First-principles data

rutile stannic oxide, Sn-site Os, charge +3, spin 1/2, about D2h symmetry; HSE; total oxygen spin population: 0.28 electrons; total osmium spin population: 0.67 electrons; total tin spin population: 0.05 electrons
ZrSiO4 (zirconium orthosilicate) (I41/amd, tetragonal), vacant Zr site paired with Si-site P, charge state 0, total spin 1/2, approximate point group C1; r²SCAN on HSE06 geometries (remark: this charge is never the stable one); total oxygen spin population: 1.02 electrons; total phosphorus spin population: 0.00 electrons; total silicon spin population: -0.01 electrons; total zirconium spin population: -0.01 electrons
m-zirconium oxide, Zr-site W, net charge 0, spin quantum number 1, approx. C1 local symmetry; HSE; total oxygen spin population: 0.41 electrons; total tungsten spin population: 1.51 electrons; total zirconium spin population: 0.08 electrons